Formula & Symmetry & Case & Theory & Remark & Result & lab value \\
\hline
(100) ordered Ga0.8Al0.2As surface & I-4 & 9.0 Å thick film & DFT (PBE) & doubtful: it includes the strain energy of another functional's geometry & surface energy 0.85 J/m2 & - \\
Ta2PdS3Se3 & Cm & neutral tantalum-site vacancy (V_Ta) (next to 3 S and 4 Se), 27-atom supercell & r²SCAN+D3(BJ) & - & mean outward shift of the defect site's first shell of neighbours 0.104 Å; largest shift of a host atom 0.691 Å & - \\
rhombohedral Sb & R-3m & Pb substituting for Sb, under -1% of biaxial strain in the (0001) plane, 12.5% Pb & SCAN & - & density of states within about 0.4 eV of the Fermi level 0.335 states/eV per atom & - \\
Zr5C2N3 & C2/m & - & PET-MAD-S 1.6 (machine-learned potential) & - & formation energy -1.67 eV/atom & - \\
MnP-type palladium monosilicide & - & - & r²SCAN+rVV10+SOC & - & computed band gap 0.00 eV & band gap = 0 eV (B31, a metal, no gap) \\
Ta2O5 (tantalum(V) oxide) & Pmmn & nitrogen-on-oxygen substitution (N_O) (site 2 of 3), dopant: N, 10% & DFT (PBE) & - & net spin moment of the cell 1 μB; largest spin moment on one atom 0.319 μB & - \\
CaH2O2 & P-3m1 & atomically thin sheet, 2 ML & PBEsol+D3(BJ) & - & ionization potential 4.77 eV & - \\
Pd3Fe & Pmmm & - & DFT (PBE) & - & density of states within about 0.2 eV of the Fermi level 0.769 states/eV per atom; mean Fermi velocity 3.723 10⁵ m/s; spin polarisation near the Fermi level -49.95 %; shear modulus (Hill average) 58.66 GPa; Young's modulus (Hill average) 157.7 GPa; largest spin moment on one atom 3.238 μB & Pd3Fe (phase not stated): ordered moment = 3 μB (for Fe) \\